Calculated properties

Within rev-vdW-DF2//r2SCAN+rVV10, the reaction Si-H* + CoCp2 → Si-C5H5* + CoH(C5H5) (ligand's swap with surface hydrogen) on H-covered Si(100)-(2×1) at 1 ML (one H per dimer atom) (1.18 nm² supercell) (remark: not checked against measurements) is found to have an adsorption energy before reaction (negative if bound) of -0.56 eV, a net reaction energy including product desorption, from separated reactants to separated products of 2.32 eV, an overall reaction energy at the best site found, separated reactants to separated products of 2.25 eV, a reaction energy to the adsorbed product state, referenced to the separated reactants, before desorption of 0.51 eV and a desorption energy of the gas-phase product of 1.81 eV.

The etch step (*N)2SiF2 + HF(g) → (*N)SiF3 + *NH (HF breaking the Si-N back bond; once the site has reacted with 1 HF) on NH₂/NH-terminated a-Si₃N₄ (4.3 NH₂ nm⁻², 4.3 NH nm⁻²) (reacting Si: initial d(Si-F) = 1.59, 1.61 Å, d(Si-N) = 1.73, 1.75 Å, 1.73 Å bond broken, 1.16 nm² supercell) was studied in HSE06-D3(BJ)//r2SCAN+rVV10 with a CCSD(T) cluster correction (remark: not checked against measurements; a proton is already shared or passed in the adsorbed state; one patch of a glass that a learned potential made; one site of one small amorphous model; the surface is metastable, as it has a lower form), where its reactant adsorption energy (negative if bound) equals -0.49 eV.

The reaction AlMe3 → AlMe2* + Me* (dissociative adsorption) on bare GaN(10-10) (cell area 0.99 nm²) was studied in HSE06-D3(BJ)//r2SCAN+rVV10 (remark: not checked against measurements), where its reactant adsorption energy (negative if bound) equals -2.29 eV, its ΔE from reactants at infinite separation to product equals -3.06 eV and its E_product − E_separated reactants at the lowest-energy site found equals -3.31 eV.

Within HSE06-D3(BJ)//r2SCAN+rVV10 with a ωB97M-V cluster correction, the reaction O-TaCl4* + H2 → O-TaHCl3* + HCl (co-reactant's ligand exchange; following O-H* + TaCl5 → O-TaCl4* + HCl; the grafted Ta is bonded to one O and one OH of the surface) on α-cristobalite SiO2(101) with 4.9 single silanols per nm² (1.63 nm² cell) (remark: not checked against measurements) is found to have a reactant adsorption energy (negative if bound) of -0.10 eV, a reaction energy after byproduct desorption, relative to the separated reactants of 1.23 eV, a ΔE_rxn from separated reactants to products still adsorbed on the surface of 0.95 eV and an E_des of the gas-phase product of 0.29 eV.